DFT results

According to r²SCAN+D3(BJ), CuAgSbO3 [Pc] has a volume of 13.2 Å³/atom.
According to DFT-HSE06, Co3IrGe4 [C2/m] has a volume of 13.7 Å³/atom.